{"compound": "baddeleyite-type titanium dioxide", "system": "tantalum-for-titanium substitution (Ta_Ti), growth conditions most conducive to defect formation", "method": "r²SCAN with HSE06 band edges", "remark": "further charges may be stable", "defect formation energy at mid-gap [eV]": -1.14}
{"compound": "Ni2Sc2O7 (nickel scandium oxide)", "space_group": "Fd-3m, #227", "system": "zirconium-for-scandium substitution (Zr_Sc), in equilibrium with the competing phases the host would decompose into", "method": "r²SCAN with HSE06 band edges", "remark": "further charges may be stable", "defect formation energy at mid-gap [eV]": -0.30}
{"compound": "Al2MoO6 (aluminum molybdenum oxide)", "space_group": "P4_2/mnm, #136", "system": "niobium-for-molybdenum substitution (Nb_Mo), growth conditions most conducive to defect formation", "method": "r²SCAN with HSE06 band edges", "defect formation energy at mid-gap [eV]": 0.82}
{"compound": "cotunnite HfO2", "space_group": "Pnma", "system": "V on Hf's site, in the growth that favours it most", "method": "r²SCAN with HSE06 band edges", "defect formation energy at mid-gap [eV]": 1.38}
{"compound": "BaTiO3", "space_group": "Amm2", "system": "interstitial Ti, in the growth that favours it most", "method": "r²SCAN with HSE06 band edges", "remark": "further charges may be stable; By its imaginary polar vibration the perfect crystal would distort at 0 K, and these numbers are for the undistorted form", "defect formation energy at mid-gap [eV]": -1.09}
{"compound": "spinel tin nitride", "system": "sulfur-for-nitrogen substitution (S_N), in equilibrium with the competing phases the host would decompose into", "method": "r²SCAN with HSE06 band edges", "remark": "further charges may be stable", "defect formation energy at mid-gap [eV]": 0.62}
{"compound": "monoclinic zirconia", "system": "titanium interstitial (Ti_i), growth conditions most conducive to defect formation", "method": "r²SCAN with HSE06 band edges", "defect formation energy at mid-gap [eV]": -0.67}
{"compound": "ZnSe2O5 (zinc diselenite)", "space_group": "Pbcn, #60", "system": "aluminum-for-zinc substitution (Al_Zn), in equilibrium with the competing phases the host would decompose into", "method": "r²SCAN with HSE06 band edges", "defect formation energy at mid-gap [eV]": 0.95}
{"compound": "CuNb3O8 (copper niobium oxide)", "space_group": "P2_1/c, #14", "system": "niobium-on-copper antisite (Nb_Cu), growth conditions most conducive to defect formation", "method": "r²SCAN with HSE06 band edges", "defect formation energy at mid-gap [eV]": 3.14}
{"compound": "Li8N2Se", "space_group": "I4_1md, #109", "system": "sulfur-for-nitrogen substitution (S_N), growth conditions most conducive to defect formation", "method": "r²SCAN with HSE06 band edges", "remark": "further charges may be stable", "defect formation energy at mid-gap [eV]": 0.70}
{"compound": "Y2Mo4O15 (yttrium molybdenum oxide)", "space_group": "P2_1/c, #14", "system": "niobium-for-molybdenum substitution (Nb_Mo), site 4e, (x, y, z) = (0.12, 0.1, 0.16), μ limit with the lowest defect E_form", "method": "r²SCAN with HSE06 band edges", "defect formation energy at mid-gap [eV]": 1.62}
{"compound": "ordered Ba0.5Ca0.5O", "space_group": "Pnma, #62", "system": "potassium-for-barium substitution (K_Ba), growth conditions most conducive to defect formation", "method": "r²SCAN with HSE06 band edges", "defect formation energy at mid-gap [eV]": -0.69}
{"compound": "Ba2Nb2O7 (barium niobium oxide)", "space_group": "Cmc2_1, #36", "system": "titanium-for-niobium substitution (Ti_Nb), Wyckoff site 4a, (x, y, z) = (0, 0.44, 0.99), atomic chemical potentials minimizing the defect formation energy", "method": "r²SCAN with HSE06 band edges", "remark": "further charges may be stable", "defect formation energy at mid-gap [eV]": 0.43}
{"compound": "delta′-strontium metasilicate", "space_group": "P2_1/c, #14", "system": "manganese-for-strontium substitution (Mn_Sr), site 4e, (x, y, z) = (0.26, 0.59, 0.34), μ limit with the lowest defect E_form", "method": "r²SCAN with HSE06 band edges", "remark": "further charges may be stable", "defect formation energy at mid-gap [eV]": 1.09}
{"compound": "Ti3Sn7O20 (titanium tin oxide)", "space_group": "Cmmm, #65", "system": "aluminum-for-tin substitution (Al_Sn), Wyckoff 2c, x = 0.5, y = 0, z = 0.5, in the chemical potential limit that most favors the defect", "method": "r²SCAN with HSE06 band edges", "remark": "further charges may be stable", "defect formation energy at mid-gap [eV]": 0.81}
{"compound": "h-boron nitride", "system": "oxygen-for-nitrogen substitution (O_N), growth conditions most conducive to defect formation", "method": "r²SCAN+rVV10 with HSE06 band edges", "remark": "further charges may be stable; The perfect crystal gains by a distortion that a defect or a carrier set off in another calculation, so it is probably unstable at 0 K, and these numbers are for the undistorted form", "defect formation energy at mid-gap [eV]": 0.89}
{"compound": "La2Pd2O5 (lanthanum palladium oxide)", "space_group": "P4_2/m, #84", "system": "manganese-for-palladium substitution (Mn_Pd), growth conditions most conducive to defect formation", "method": "r²SCAN with HSE06 band edges", "defect formation energy at mid-gap [eV]": 1.01}
{"compound": "tetragonal lanthanum oxyfluoride", "system": "chlorine-for-oxygen substitution (Cl_O), growth conditions most conducive to defect formation", "method": "r²SCAN with HSE06 band edges", "defect formation energy at mid-gap [eV]": 0.71}
{"compound": "Ba4Ga2O7", "space_group": "P21/c", "system": "interstitial Ga, in the growth that favours it most", "method": "r²SCAN with HSE06 band edges", "defect formation energy at mid-gap [eV]": 1.28}
{"compound": "TiScSbO6", "space_group": "P-31c, #163", "system": "aluminum-for-titanium substitution (Al_Ti), growth conditions most conducive to defect formation", "method": "r²SCAN with HSE06 band edges", "remark": "further charges may be stable", "defect formation energy at mid-gap [eV]": 0.29}
{"compound": "TlDySe2 (thallium dysprosium selenide)", "space_group": "R-3m, #166", "system": "manganese-for-dysprosium substitution (Mn_Dy), growth conditions most conducive to defect formation", "method": "r²SCAN+rVV10 with HSE06 band edges", "remark": "further charges may be stable", "defect formation energy at mid-gap [eV]": -0.50}
{"compound": "Sr4AlNbO8", "space_group": "P21/c", "system": "W on Nb's site, in the growth that favours it most", "method": "r²SCAN with HSE06 band edges", "defect formation energy at mid-gap [eV]": -0.98}
{"compound": "La2CuGaSe5 (lanthanum copper gallium selenide)", "space_group": "Cmc2_1, #36", "system": "gadolinium-for-lanthanum substitution (Gd_La), Wyckoff site 4a, (x, y, z) = (0, 0.12, 0), atomic chemical potentials minimizing the defect formation energy", "method": "r²SCAN+rVV10 with HSE06 band edges", "defect formation energy at mid-gap [eV]": 0.25}
{"compound": "AgAlO2 (silver aluminate)", "space_group": "P6_3/mmc, #194", "system": "titanium-for-aluminum substitution (Ti_Al), in equilibrium with the competing phases the host would decompose into", "method": "r²SCAN with HSE06 band edges", "remark": "further charges may be stable", "defect formation energy at mid-gap [eV]": 0.89}
{"compound": "TiGeO4", "space_group": "Cmmm, #65", "system": "aluminum-for-germanium substitution (Al_Ge), growth conditions most conducive to defect formation", "method": "r²SCAN with HSE06 band edges", "defect formation energy at mid-gap [eV]": 0.59}
{"compound": "Mg6SnO8 (magnesium tin oxide)", "space_group": "Fm-3m, #225", "system": "tin-on-magnesium antisite (Sn_Mg), growth conditions most conducive to defect formation", "method": "r²SCAN with HSE06 band edges", "remark": "further charges may be stable; The perfect crystal gains by a distortion that a defect or a carrier set off in another calculation, so it is probably unstable at 0 K, and these numbers are for the undistorted form", "defect formation energy at mid-gap [eV]": 0.69}
{"compound": "KCaF3 (potassium calcium fluoride)", "space_group": "Pnma, #62", "system": "potassium self-interstitial (K_i), growth conditions most conducive to defect formation", "method": "r²SCAN with HSE06 band edges", "remark": "further charges may be stable", "defect formation energy at mid-gap [eV]": -1.02}
{"compound": "Ba3ZnNb2O9", "space_group": "P-3m1", "system": "W on Nb's site, in the growth that favours it most", "method": "r²SCAN with HSE06 band edges", "remark": "further charges may be stable", "defect formation energy at mid-gap [eV]": -1.12}
{"compound": "Ba3ZnON2", "space_group": "P4/mmm", "system": "N vacancy, in the growth that favours it most", "method": "r²SCAN with HSE06 band edges", "remark": "further charges may be stable", "defect formation energy at mid-gap [eV]": -0.38}
{"compound": "Ca2V2O7 (calcium pyrovanadate)", "space_group": "C2/m, #12", "system": "lanthanum-for-calcium substitution (La_Ca), growth conditions most conducive to defect formation", "method": "r²SCAN with HSE06 band edges", "remark": "further charges may be stable", "defect formation energy at mid-gap [eV]": -0.53}
{"compound": "kesterite ZnAg2SiSe4", "system": "manganese-for-zinc substitution (Mn_Zn), growth conditions most conducive to defect formation", "method": "r²SCAN with HSE06 band edges", "defect formation energy at mid-gap [eV]": 0.01}
{"compound": "Ca4TiN4 (calcium titanium nitride)", "space_group": "P-1, #2", "system": "sulfur-for-nitrogen substitution (S_N), 2i, frac. coords. 0.12 0.17 0.57, growth conditions minimizing the defect's E_form", "method": "r²SCAN with HSE06 band edges", "remark": "further charges may be stable", "defect formation energy at mid-gap [eV]": 0.70}